PBEsol predicts that the Al5Ni2Co2Rh (110) surface [P4/mmm] (d_slab = 6.1 Å) has a workfunction of 4.85 eV.

HSE06 gives the MoHf4Ge3 (101) surface [I4/mcm] (d_slab = 4.7 Å) a workfunction of 3.88 eV.

PBEsol gives the (100) surface of TiNiGe2 [P4/nmm] (5.5 Å film) a workfunction of 4.56 eV.

HISS predicts that the (100) surface of Nb2VSi2 [P4/mbm] (13.0 Å film) has a workfunction of 4.08 eV.

HSE06 predicts that a thin film exposing the (100) face of Bi2AuSr (roughly 7 angstroms thick, using the ordered phase's crystallographic axes, outermost strontium atoms replaced by europium) has a workfunction of 3.81 eV.

PBEsol predicts that the Ru2Ti3 (101) surface [P4/mmm] (d_slab = 6.0 Å) has a workfunction of 3.92 eV.

r2SCAN gives the Sn3ScMg2 (100) surface [Cmmm] (d_slab = 6.7 Å) a workfunction of 4.06 eV.

PBEsol predicts that the (11-20) surface of Hf2CoCuGe2 [P3m1] (4.1 Å film) has a workfunction of 4.40 eV.

PBEsol gives the Ga2BaSi2 (100) surface [Cmcm] (d_slab = 8.5 Å) a workfunction of 3.53 eV.

SOGGA predicts that the (110) surface of Ga [Cmcm] (10.5 Å film) has a workfunction of 4.15 eV. Measurements on Ga (Cmce) find a work function of 4.2 eV (metallic).

HSE06 predicts that the (110) surface of Sc3Ni2Ga [P4/mmm] (9.0 Å film) has a workfunction of 3.54 eV.

HISS gives a 2D form of TeAsCl [P63mc] (5L) (remark: doubtful) a workfunction of 8.11 eV.